DFT results

Q: What does DFT (PBEsol) give for the (110) face of Ti3InAl2 [#123] (6.1 Å thick film)?
A: The density of states within about 0.2 eV of the Fermi level is 1.309 states/eV per atom.

Q: What does r²SCAN+SOC give for the (110) face of PbNbF6 [#225] (9.4 Å thick film) (remark: doubtful: this method may have relaxed the cell to another structure than the given one)?
A: The density of states within about 0.2 eV of the Fermi level is 0.554 states/eV per atom.

Task: estimate the MGGAC result for a slab cut parallel to the (001) plane of nickel monosilicide (approximately 8 Å thick).
Answer: density of states within about 0.2 eV of the Fermi level 0.424 states/eV per atom

Q: What does DFT (LDA) give for the (0001) face of Ni2CuSn4 [#166] (8.6 Å thick film)?
A: The density of states within about 0.2 eV of the Fermi level is 0.686 states/eV per atom.

Task: estimate the r²SCAN+rVV10 result for the (010) face of Ca3Al2Si2 [#71] (4.5 Å thick film).
Answer: density of states within about 0.2 eV of the Fermi level 0.831 states/eV per atom

Task: estimate the DFT (PBEsol) result for the (100) face of Y2AuSi2 [#127] (6.8 Å thick film) (remark: doubtful).
Answer: density of states within about 0.2 eV of the Fermi level 0.528 states/eV per atom

Q: What does TASK give for the (010) surface of Ti2VSi3 [Amm2] (3.7 Å film)?
A: The density of states within about 0.2 eV of the Fermi level is 0.705 states/eV per atom.

Task: estimate the hybrid DFT (HSE06) result for the (11-20) face of MgHf4InN2 [#187] (8.0 Å thick film).
Answer: density of states within about 0.2 eV of the Fermi level 0.430 states/eV per atom

Task: estimate the HSEsol result for the (11-20) face of AuIn2Sn2Sb [#166] (8.1 Å thick film).
Answer: density of states within about 0.2 eV of the Fermi level 0.480 states/eV per atom

Q: What does hybrid DFT (HSE06) give for FeCu2Al4 [#166]?
A: The density of states within about 0.2 eV of the Fermi level is 0.217 states/eV per atom.

Q: What does DFT (PBEsol) give for the (10-10) face of LaAu2In [#194] (12.5 Å thick film)?
A: The density of states within about 0.2 eV of the Fermi level is 0.623 states/eV per atom.

Task: estimate the DFT (r2SCAN) result for the (11-20) face of PtNi2Cu3 [#187] (3.9 Å thick film).
Answer: density of states within about 0.2 eV of the Fermi level 0.685 states/eV per atom, spin polarisation near the Fermi level -46.25 % and largest spin moment on one atom 0.888 μB